Calculated properties

- monoclinic hafnium oxide, Li–Zr defect pair (Li_i–Zr_Hf), in the q = +1 charge state: r²SCAN (remark: such values missed their lab check) O 1s XPS binding energy shift from the pristine host (initial-state approximation, one atom 1.3 Å away from the defect center) 0.38 eV, O 1s XPS binding energy shift from the pristine host (initial-state approximation, one atom 1.5 Å away from the defect center) 0.28 eV, O 1s XPS binding energy shift from the pristine host (initial-state approximation, one atom 2.3 Å away from the defect center) 0.23 eV, O 1s XPS binding energy shift from the pristine host (initial-state approximation, one atom 2.5 Å away from the defect center) 0.23 eV, O 1s XPS binding energy shift from the pristine host (initial-state approximation, one atom 2.6 Å away from the defect center) 0.34 eV, O 1s XPS binding energy shift from the pristine host (initial-state approximation, one atom 3.0 Å away from the defect center) 0.24 eV